Calculated properties

When selenium-site chlorine (site 2 of 4) in KAsSe2 in Cc, no. 9 (site fraction 1/16) is calculated with GGA-PBEsol, the total spin moment m_s of the cell is 1.001 μ_B and the maximum local spin moment is 0.201 μ_B.